With rev-vdW-DF2, we obtain for MoO(NH)(OH)Cl2 bound to the (001) face of β-Mo2N terminated by both molybdenum and nitrogen a d_N–H of the adsorbed species of 1.02 Å, a length of the longest Mo-O bond within the adsorbed species of 2.10 Å and a d_O–H of the adsorbed species of 0.97 Å.

With ωB97M-V//r2SCAN+rVV10, we obtain for the etch step Cl2(g) → Cl (on 1 Hf and 1 O) + Cl (on 1 Hf) (Cl2 breaking its Cl-Cl bond) on uncovered monoclinic HfO2 (-111) (1.31 nm² supercell) (remark: not checked against measurements; a higher saddle may lie on the way; the saddle covers only a later part of the step) an E(TS) − E(adsorbed state) of 0.18 eV and an energy of the TS referenced to the separated reactants of -0.32 eV.

Calculations on gaseous TaF4(OH)⁺ (doublet, cation of: tetrafluoro(hydroxo)tantalum) with ωB97X-D3(BJ) yield a maximum F-Ta-O angle of 176 °.

Calculations on MoCl5 adsorbed on H/Ru(0001) (θ = 1 ML, fcc hollows) (surface cell area 1.01 nm²) with r2SCAN+rVV10 (remark: crowded by its periodic images; the adsorbed molecule is an ion) yield a dipole moment change per cell upon adsorption (positive end outward = positive) of -0.62 e Å, a ΔΦ_ads of 1.12 eV, a zero-point energy correction to the adsorption energy of 0.00 eV and an entropy change on adsorption (harmonic approximation, 250 °C, 1 bar) of -169 J/(mol K).

With rev-vdW-DF2, we obtain for NH3* on Si-terminated C54-TiSi2(111) a nearest-neighbour N_ads–Ti_surf distance of 2.37 Å and a length of the longest N-H bond within the adsorbed species of 1.03 Å.

With LAK on r2SCAN geometries, we obtain for an O atom (bonded to 1 In and 2 Ga; 3.67 Å from the defect) at an O vacancy (charge +2; the missing O was bonded to 1 Ga and 3 Zn; nearest metals Zn at 2.2 Å, Zn at 2.4 Å, Ga at 2.7 Å, Zn at 2.9 Å and In at 3.5 Å) in amorphous indium gallium zinc oxide with an atomic ratio of In:Ga:Zn = 1:2:1 (remark: such values missed their lab check; a learned potential made the glass) a C_Q(¹⁷O) of 5.70 MHz.

With LAK ΔSCF on r2SCAN geometries, we obtain for an N atom (bonded to 4 Ti at 1.98 to 2.07 Å; 2.2 Å from the defect's centre; in the electrode's outer plane) at a Ti vacancy (in the electrode's outer plane) in a stack of amorphous HfO2 between TiN(001) electrodes with 5.2 more O per nm² (remark: atoms' shifts narrowly missed their lab check; one small model of the interface; the stack has a lower, rebuilt form; atoms move off their sites) a defect-induced shift in the N 1s binding energy of the same atom of -0.49 eV.

With r2SCAN + SOC + Boltzmann transport with a constant mean free path, we obtain for BiReO4 (Cmcm, orthorhombic) (r²SCAN geometry, a < c < b setting) (remark: the same calculation in r2SCAN missed its lab check; the mean Hall coefficient's sign depends on the scattering that is assumed; so anisotropic that a polycrystal's value can lie far from the mean; numerically unsure, as it hardly conducts in one direction) an apparent carrier density 1/(e·abs(⟨RH⟩)) at 295 K of 1.65 ×10²² cm⁻³.

Calculations on antipolar orthorhombic (Pbca) HfO2 with C on 3.12% of the cation sites (stress-free, one quasi-random Hf31CO64 cell) with r2SCAN+rVV10 yield a Q_Bader(C), mean of 2.36 e, a Q_Bader(Hf), mean of 2.73 e and a Q_Bader(O), mean of -1.36 e.

With ωB97M-V/SMD//B3LYP-D4, we obtain for the second intermediate in the aqueous cleavage of the Sn-O bond of Sn(OH)3-OZn(OH)(H2O)2 (a cluster model of an oxide of In, Ga, Zn or Sn, such as IGZO or ITO) by HF with H3O⁺ (3 further explicit waters, etchant at 1 mol/L, its parts already together, a path on which the metal first binds the new group; at this point: with the bond whole and a new group other than water on the metal) a Sn–O(leaving group) Wiberg bond index of 0.20, a q_IAO(central Sn) of 1.98 e, an intrinsic atomic orbital (IAO) charge of the departing oxygen of -0.78 e and a WBI(Sn–F, new bond) of 0.47.

With LDA, we obtain for HfO2 (polar orthorhombic Pca2₁) doped with Ni on 3.12% of the cation sublattice and charge-balanced by vacancies on 1.56% of O sites (zero external stress, single Hf31NiO63 SQS cell, lowest-lying free (unconstrained) switching path found, 32-f.u. cell) (remark: not checked against measurements) a polarization reversal barrier of 57.0 meV per formula unit.

With PBE0-D3(BJ)//ωB97X-D3(BJ), we obtain for the gas-phase reaction e + CFBrI → CFI + Br⁺ + 2e (remark: not checked against measurements) a 0 K thermochemical threshold energy of 14.05 eV.

With r²SCAN, we obtain for interstitial H in amorphous Ga-Zn oxide (Ga:Zn = 5:1) (charge +1, as a hydroxyl whose O is bonded to Ga at 1.83 Å, Zn at 1.96 Å, with the next O 1.62 Å from H) (remark: a learned potential made the glass; this method's wavenumbers just missed their lab check) a harmonic ν(O-H) of 3024 cm^-1, an O–H bond distance of 0.998 Å and a Bader atomic charge of H of 0.65 e.

Calculations on the etch step (*O)2Si(OH)2 + HF(g) → (*O)SiF(OH)2 + *OH (HF breaking the Si-O back bond, with a neighbouring group of the surface as the proton's relay) on SiO2(0001) (α-quartz) with a surface hydroxyl density of 9.7 nm⁻² in the form of geminal silanols (1.44 nm² supercell) with HSE06-D3(BJ)//r2SCAN+rVV10 (remark: not checked against measurements) yield an energy of adsorption before the reaction step (negative if bound) of -0.55 eV, a ΔE_rxn (separated reactants → product) of 0.58 eV and a reaction energy from the separated reactants to the product, at the best site found of -0.12 eV.

With harmonic transition-state theory on rev-vdW-DF2, we obtain for scission of surface-bound Ir(CH2CHCH2)(CO)2 into surface-bound Ir(CO)2 and CH2CHCH2 on Ir(111) (remark: this method missed its lab check on barriers) a log10 of the rate constant of the forward reaction in s⁻¹ at 200 °C of 4.9, a log10 of the rate constant of the forward reaction in s⁻¹ at 300 °C of 6.3, a log10 of the rate constant of the forward reaction in s⁻¹ at 400 °C of 7.3 and a log10 of the reverse rate coefficient in s⁻¹ per surface site at 300 °C, for unit coverages of the reacting species of 5.3.

With HSE06 on r2SCAN geometries, we obtain for an O vacancy (charge +1; the missing O was bonded to 1 In and 2 Ga; nearest metals Ga at 1.8 Å, Ga at 1.9 Å, In at 2.3 Å, In at 3.5 Å and Ga at 3.6 Å) in In-Ga-O in the amorphous phase (In:Ga at. ratio 1:1) (remark: not checked against measurements; a learned potential made the glass; this form is never the stable one in HSE06) a square root of the second central moment of the full EPR spectrum due to In, Ga and H hyperfine interactions of 48.1 mT, a root-mean-square width of the entire electron spin resonance spectrum arising from indium, gallium and hydrogen hyperfine interactions (neglecting the nucleus that broadens it most) of 21.6 mT and a spin-density participation ratio normalised to a cell of about 180 atoms of 0.045.

Calculations on an O atom (neighbours Ga at 1.82 Å (which has 3 O), Zn at 1.95 Å (4 O), In at 2.18 Å (6 O); 2.9 Å from the defect) at interstitial H (charge -1; as H on metal; nearest metals Ga at 1.6 Å, Ga at 2.3 Å, In at 2.5 Å, Ga at 3.0 Å and Ga at 3.2 Å) in amorphous InGaZnO4 cooled from the melt at 270 K/ps with r²SCAN (remark: not checked against measurements; a learned potential made the glass; usually not the lowest form at this charge; without the cell's charged background, about 0.2 eV higher per unit of positive charge; with the core hole its sign may differ) yield an initial-state O 1s binding energy relative to the average for oxygen in the defect-free film of -0.27 eV and an initial-state chemical shift of the O 1s XPS binding energy from the same atom's defect-free value of -0.56 eV.

Calculations on the point defect Mg_i in zinc-blende Ge0.5Si0.5 with HSE06 (remark: a lower state may be missing; a further charge may be stable; this method missed its lab check) yield a q_max (stable charge states) of 2 e and a minimum stable charge q_min of 0.00 e.

Calculations on the point defect Cl_i in RuAl (Pm-3m, cubic) (most favorable position, Cl surrounded by 2 Al and 4 Ru atoms) with r²SCAN yield a q_Bader(Cl) of -1.03 e and a chlorine atomic volume V from Bader partitioning of 13.3 Å3.

Calculations on the second transition state in the aqueous cleavage of the Hf-O bond of Hf(OH)3-OAl(OH)2(H2O) (a cluster model of doped or mixed HfO2) by HF2⁻ (3 further explicit waters, etchant at 1 mol/L, a path on which the metal first binds the new group; at this point: Hf-F forms) with B3LYP-D4/C-PCM yield a length of the Hf–O bond to the leaving group of 2.105 Å, an imag. freq. (abs. value) of 86 cm^-1, a forming Hf–F bond distance of 3.034 Å and a bond angle between the attacking and departing groups of 53 °.

With ωB97M-V without VV10//ωB97X-D3(BJ), we obtain for gaseous YCl3(NHMe2) (name: trichloro(dimethylamine)yttrium) (remark: not checked against measurements) a mean static electronic polarizability ⟨α⟩ of 16.9 Å3.

With HSE06 on r2SCAN geometries, we obtain for the recoil ejection of F from the surface of clean Si(100)-p(2×2) buckled-dimer surface after addition of 13.5 F atoms per nm² (fluorine at the very top of the slab, attached through 1 F–Si bond, recoiling perpendicularly outward, 0 K, 1.18 nm² cell) (remark: the same calculation in r2SCAN missed its lab check on differences between elements' cohesive energies) an energy cost of removing a neutral fluorine atom with all atomic positions fixed of 5.63 eV.

With r2SCAN+rVV10//rev-vdW-DF2, we obtain for adsorbed CH3OH on Si-terminated NiSi2(111) (remark: the same calculation in rev-vdW-DF2 missed its lab check) a chemisorption or physisorption energy (negative if bound) of -0.60 eV and a formation energy w.r.t. CH4(g) + H2O(g) + H2(g) of 0.68 eV.

Calculations on a Zn atom (bonded to 4 O; 2.96 Å from the defect) at an O vacancy holding two H (charge 0; as two H on metals; the missing O was bonded to 2 In and 2 Zn; nearest metals Zn at 2.1 Å, Zn at 2.2 Å, In at 2.2 Å, In at 2.5 Å and Zn at 3.5 Å) in amorphous indium gallium zinc oxide with an atomic ratio of In:Ga:Zn = 1:1:2 with HSE06 on r2SCAN geometries (remark: such values missed their lab check; a learned potential made the glass) yield a ⁶⁷Zn quadrupole coupling constant (C_Q) of 23.4 MHz.

Calculations on an O atom (bonded to 3 Zn at 1.90 to 1.95 Å) in amorphous indium gallium zinc oxide with an atomic ratio of In:Ga:Zn = 2:1:2 (pristine structure from quench run 3) with r2SCAN with semicore states (remark: such values missed their lab check; a learned potential made the glass; the sign means little, as η is near 1) yield a C_Q(¹⁷O) of 3.64 MHz.

Calculations on Sn on Mg's site next to a vacancy of Mg in MgO (Fm-3m) (in the lowest form on its migration path) with r²SCAN (remark: not checked against measurements) yield a lowest eigenvalue of the elastic dipole tensor in charge state 0 (positive for lattice expansion) of 5.6 eV, a median of the three elastic dipole tensor eigenvalues for the defect with charge 0 (positive when the crystal tends to expand) of 6.2 eV and a largest principal value of the elastic dipole tensor in charge state 0 (positive for lattice expansion) of 7.8 eV.

Calculations on an I atom (bonded to Ti) of intact adsorbed TiI4 on amorphous Al2O3 with 7.2 OH per nm² (coverage 0.90 per nm²) with r2SCAN+rVV10 (remark: one small patch, and a learned potential made the glass; the surface is metastable, as it has a lower form; partly dissociated, with a bond stretched by over 18%; a bond of the surface opens) yield an iodine–titanium bond length of 2.74 Å and a vertical position with respect to the top non-H surface atom prior to adsorption of 2.4 Å.

Calculations on single In atom on freestanding 1T-HfS2 monolayer with one S vacancy in the top S layer (saddle-point geometry for through-sheet diffusion) with r2SCAN+rVV10 (remark: the spin state depends on the k-mesh) yield an In magnetic moment (Hirshfeld) of 0.02 μ_B and a M_tot of 1 μ_B.

With r2SCAN with half a core hole, we obtain for an O atom (of a hydroxyl; neighbours Zn at 1.97 Å (which has 4 O), In at 2.15 Å (5 O); H at 0.970 Å; 0.97 Å from the defect) at interstitial H (charge +1; as a hydroxyl; nearest metals Zn at 2.5 Å, In at 2.5 Å, Zn at 2.8 Å, In at 2.8 Å and Zn at 2.8 Å) in amorphous indium gallium zinc oxide with an atomic ratio of In:Ga:Zn = 1:3:6 (remark: such values missed their lab check; a learned potential made the glass) a ΔE_onset (O K-edge XAS, relative to the same atom without the defect) of 2.25 eV and an O K-edge absorption centroid shift relative to the same atom without the defect of 1.20 eV.

Calculations on an O atom (bonded to 1 In, 2 Ga and 1 Zn; 3.46 Å from the defect) at interstitial H (charge -1; as a hydroxyl; nearest metals Ga at 2.7 Å, Zn at 2.7 Å, In at 2.9 Å, In at 2.9 Å and In at 3.1 Å) in amorphous In-Ga-Zn oxide (In:Ga:Zn = 2:2:1) with r²SCAN (remark: such values missed their lab check; a learned potential made the glass; metals trap two of the electrons, and in HSE06 such forms are almost never as stable as charge +1) yield a C_Q(¹⁷O) of 4.71 MHz and an electric field gradient asymmetry parameter of 0.82.

With PBE0-D3(BJ)//ωB97X-D3(BJ), we obtain for the polar dissociation of an isolated InH3(PH3) molecule to InH3⁻ and PH3⁺ by electron impact (remark: not checked against measurements) a 0 K thermochemical threshold energy of 9.57 eV.

With r2SCAN+rVV10//rev-vdW-DF2, we obtain for the reaction SiH2I2* → SiHI2* + H* on Si-terminated tetragonal MoSi2(112) (remark: not checked against measurements) a reaction energy for separately adsorbed reactants and products of -1.36 eV.